| crystal | symmetry | method | result | lab value |
|---|---|---|---|---|
| monoclinic Ca₄GdO(BO₃)₃ | No. 8 | r2SCAN+D3 | elastic modulus C33 170 GPa; elastic modulus C44 27.4 GPa; elastic modulus C66 53.1 GPa | - |
| rock-salt CaSe | No. 225 | r2SCANh | high-frequency dielectric constant ε∞ 4.89 | electronic permittivity = 5.04 (rock-salt) |